We ran r2SCAN meta-GGA on Cu2GaAlSe2S2 (C2) and found that its bulk modulus is 78 GPa.
When the (010) surface of Cu2CdSiS4 (Pmn21) is calculated with r²SCAN+rVV10, the surface energy is 0.39 J/m2.
When La₂Y₂O (P4/mmm, #123) is calculated with r2SCAN meta-GGA, the width of the hyperbolic range of photon energy is 0.00 eV, the chroma C* is 4, the lightness L* is 82.7, the redness a* is -1, the yellowness b* is 4 and the least plasma energy over polarisations is 3.73 eV.
We ran r²SCAN, with independent particles on YAgIn₂ (Cmcm, #63) and found that its film's extinction coefficient k at 365 nm is 3.06 and its film's refractive index n at 365 nm is 2.40.
We ran GGA-PBEsol on TiP-type zirconium monoarsenide and found that its resistivity at 300 K of a square wire 8 nm wide is 53.1 μΩ cm.
When LiMg₈Au₆ (112̄3) (R3̄, #148) is calculated with r2SCAN meta-GGA, the surface energy is 0.83 J/m2.
We ran r2SCAN meta-GGA on pyrochlore neodymium hafnate and found that its volume is 13.8 Å³/atom.
We ran r2SCAN meta-GGA on Mg₂GeSiP₄ (I4̄, #82) and found that its electronic permittivity by r2SCAN is 8.08.